r2SCAN+rVV10 with HSE06 band edges run on P-6m2 WN(0001) on P63mc CdS(0001)A (remark: this method failed a lab check: a barrier's change between two metals on one substrate) finished: electron barrier = 0.33 eV, hole barrier = 1.86 eV
DFT-r2SCAN run on TiRe/SiGe(001) contact finished: interface energy = 0.39 J/m²
r2SCAN with HSE06 band edges run on HfRu/Si(110) contact (remark: this method failed its lab check) finished: electron barrier = 0.65 eV, hole barrier = 0.47 eV
r2SCAN+rVV10 run on bcc W(110)/rhombohedral NaErS2(10-14) stack finished: shortest distance across = 2.55 Å, interface dipole = 1.83 eV
DFT-r2SCAN run on Se in place of Si at the interface of Sc3Si5(11-20) on Si(001), 1.12×10¹⁴ per cm² (remark: an idealized interface; this method failed its lab check) finished: energy relative to the main interface site (in place of Si, in the third atomic layer of Sc3Si5) = 0.00 eV, energy relative to the main interface site (in place of Si, in the fourth atomic layer of Sc3Si5) = 0.49 eV, energy relative to the main interface site (in place of Si, in the interior of Sc3Si5) = 0.58 eV
r2SCAN+rVV10 with HSE06 band edges run on P4/mmm CoPt(101) on I4/mmm Li2CN2(101) (remark: this method failed a lab check: a barrier's change between two metals on one substrate) finished: electron barrier = 2.71 eV, hole barrier = 2.21 eV
r2SCAN+rVV10 run on trigonal SnSe2(0001)/orthorhombic Ba2ZnSb2(110) stack finished: work of separation = 0.76 J/m², shortest distance across = 2.62 Å, interface dipole = 2.95 eV
DFT-r2SCAN run on a-HfO2/Ru3Mn interface (remark: a learned potential made the glass; this method failed a lab check: effective work function on HfO₂) finished: effective work function = 4.254 eV
a dielectric-dependent hybrid + spin-orbit coupling run on Sr0.5Ca0.5Hf0.25Sn0.75O3/PbHf0.25Sn0.75O3 grown on SrHfO3(001) (remark: this method failed a lab check: barrier for electrons) finished: electron barrier from the first layer into the second = -0.218 eV
DFT-r2SCAN run on Se replacing N at the interface between In0.25Ga0.75N and the GaN(0001) substrate, 2.85×10¹⁴ per cm² finished: energy relative to the main interface site (in place of N, in the interior of GaN) = 0.50 eV, energy relative to the main interface site (in place of N, in the sixth atomic layer of GaN) = 0.46 eV, energy relative to the main interface site (in place of N, in the fourth atomic layer of GaN) = 0.42 eV, energy relative to the main interface site (in place of N, in the second atomic layer of GaN) = 0.30 eV, energy relative to the main interface site (in place of N, in the first atomic layer of In0.25Ga0.75N) = 0.00 eV, energy relative to the main interface site (in place of N, in the interior of In0.25Ga0.75N) = 0.15 eV
r2SCAN+rVV10 with HSE06 band edges run on 1L-PtSe2 on a Zr(0001) electrode (remark: this method failed a lab check: a barrier's change between two contacts, against spectra) finished: electron barrier = 1.237 eV, hole barrier = 0.504 eV
r2SCAN+rVV10 with HSE06 band edges run on monoclinic CuNbO3(110) on a scheelite-type ZrGeO4(112) substrate finished: valence offset (film less substrate) = 2.07 eV, conduction offset (film less substrate) = -1.51 eV